Computed values

Crystal	Case	Method	Remark	Binding energy Eb of the silicon 2p3/2 level with respect to the vacuum level of the surface without adsorbates (calibrated to one measured line) [eV]	Si 2p3/2 binding energy shift relative to the substrate peak [eV]
clean β-Si3N4(0001) slab	surface Si atom (bonded to 3 N, and to F of the adsorbate; 0.2 Å below the adsorbate-free surface's top heavy atom; Si-N 1.72 to 1.75 Å, Si-adsorbate F 1.58 Å) beside reacted octafluorocyclobutane (split into C4F5 (on N and Si) and 3 × F (on Si)), θ = 0.67 nm⁻²	PBEsol ΔSCF on r2SCAN+rVV10 geometries	its lab check passed, but had no case like this; the surface is metastable, as it has a lower form; other products may be lower	107.72	1.00